rhombohedral Ag1 Au1 Cd1 Cu1 Sc4 (space group R3m) (1/1 superlattice) was studied in optPBE-vdW, where its E_f equals -0.4 eV atom⁻¹. Within optB88-vdW, tetragonal Pd1 Pt1 Sb2 Yb2 (space group P-4m2) (1/1 superlattice) (remark: doubtful: it includes the strain energy of another functional's geometry) is found to have an E_f of -1.0 eV atom⁻¹. orthorhombic indium(I) sulfide (space group Cmcm) was studied in r2SCAN, where its volume equals 25 Å³ per atom. hexagonal Ag2 Cu1 In4 Ni1 (space group P-6m2) (2/2 superlattice) was studied in optB86b-vdW, where its density of states within about 0.4 eV of the Fermi energy equals 0.426 states/eV per atom. Within PET-OMat-S (machine-learned potential), rhombohedral Bi1 Mn1 Ni6 (space group R-3m) (2/2 superlattice) is found to have a bulk modulus of 154 GPa. Within PET-OMAD-S (machine-learned potential), tetragonal Ag1 In3 La1 (space group I4mm) is found to have a Hill shear modulus of 20.34 GPa, a Hill-averaged Young's modulus of 54.96 GPa, an elastic modulus C11 of 77.68 GPa, an elastic modulus C12 of 53.81 GPa, an elastic modulus C13 of 48.67 GPa and an elastic modulus C33 of 98.38 GPa. Within OFR2, AlInB4 (space group Pmmm) (1 + 1 superlattice) is found to have a theoretical VBM–CBM gap of 0.0 eV. monoclinic Cd1 Mg1 N1 Sc1 (space group P2/m) (1/1 superlattice) was studied in PBEsol, where its E_f equals 0.0 eV atom⁻¹. Within r²SCAN-L, RhAuCd2In2 (space group P4mm) (1 + 1 superlattice) is found to have a density of states within about 0.4 eV of the Fermi energy of 0.495 states/eV per atom. A15 Mo3Sn (space group Pm-3n) was studied in PBEsol, where its theoretical VBM–CBM gap equals 0.0 eV. tetragonal Ca1 S1 Se1 Y1 (space group P4/mmm) (3/3 superlattice) was studied in HSE06, where its E_f equals -2.1 eV atom⁻¹. Within Stillinger-Weber (force field), trigonal ordered Cd0.5Hg0.5Te (space group P3m1) (1/1 superlattice) is found to have a Hill shear modulus of 17.09 GPa, a Hill-averaged Young's modulus of 45.21 GPa, a ν (Hill average) of 0.323, a polycrystalline longitudinal elastic wave velocity v_l of 3.059 km s⁻¹, an aggregate shear-wave velocity V_S of 1.566 km s⁻¹ and a Debye temperature from elastic constants of 161.5 K.